{"compound": "rhombohedral ZnSiS3", "space_group": "R3c, No. 161", "method": "RPBE", "remark": "doubtful: it includes the strain energy of another functional's geometry", "formation energy [eV/atom]": -0.27}
{"compound": "WP", "space_group": "Fm-3m", "method": "DFT-PBEsol", "formation energy [eV/atom]": 0.34}
{"compound": "Hf2ZrO6", "space_group": "Immm", "method": "DFT-PBE", "formation energy [eV/atom]": -3.45}
{"compound": "Pb2SiC", "space_group": "Cm", "method": "DFT-r2SCAN", "formation energy [eV/atom]": 0.61}
{"compound": "hexagonal BaPtSb", "space_group": "P-6m2, No. 187", "method": "LAK", "remark": "doubtful: it includes the strain energy of another functional's geometry", "formation energy [eV/atom]": -1.06}
{"compound": "NiCoB2", "space_group": "P21/m", "method": "DFT-PBE", "remark": "doubtful: it includes the strain energy of another functional's geometry", "formation energy [eV/atom]": -0.34}
{"compound": "monoclinic LaTaO4", "space_group": "P2_1/c, No. 14", "method": "r²SCAN+rVV10", "remark": "doubtful: it includes the strain energy of another functional's geometry", "formation energy [eV/atom]": -3.61}
{"compound": "monoclinic YScInN3", "space_group": "C2/m, No. 12", "system": "C2/m site ordering, fraction of unlike pairs = 57%", "method": "SevenNet-0 (machine-learned potential)", "formation energy [eV/atom]": -1.14}
{"compound": "orthorhombic InGa2Sb3", "space_group": "Imm2, No. 44", "method": "DFT-PBEsol", "remark": "doubtful: it includes the strain energy of another functional's geometry", "formation energy [eV/atom]": -0.08}
{"compound": "trigonal Ta2NbCN2", "space_group": "P3m1, No. 156", "method": "SevenNet-l3i5 (machine-learned potential)", "formation energy [eV/atom]": -0.79}
{"compound": "tetragonal MgSc2O4", "space_group": "I4/mmm, No. 139", "method": "DFT-r2SCAN", "formation energy [eV/atom]": -3.18}
{"compound": "hexagonal SnMoS4", "space_group": "P-6m2, No. 187", "method": "DFT (LDA)", "remark": "doubtful: it includes the strain energy of another functional's geometry", "formation energy [eV/atom]": -0.56}